Simulation summary

Within r²SCAN, Cd2PdPuO6 (C2/m) is found to have a net moment of 0.00 μB/atom. La2MgFeC (P4/mmm) was studied in r²SCAN, where its net moment equals 0.00 μB/atom. Within r²SCAN, PuHfF7 (P21) is found to have a net moment of 0.56 μB/atom. Within r²SCAN, AcPa2O6 (P-3m1) is found to have a net moment of 0.11 μB/atom.